Simulation summary

Task: estimate the PBE+D3(BJ) result for In3GaSe4 (space group P3m1) (-2% biaxial strain in the (0001) plane).
Answer: calculated band gap 0.69 eV

Q: What does DFT (LDA) give for Zn2SnSiO6 (space group R3, #146) (+3% isotropic strain within the (11-20) plane)?
A: The calculated band gap is 1.66 eV.

Task: estimate the DFT-HSE06 result for CdHgSSe (space group Pmm2, #25) (+2.4% isotropic strain within the (001) plane).
Answer: calculated band gap 0.79 eV

Task: estimate the GW (G0W0 from PBE) result for AlTaO4 (space group I-4m2, #119) (-2% isotropic strain within the (001) plane).
Answer: calculated band gap 4.02 eV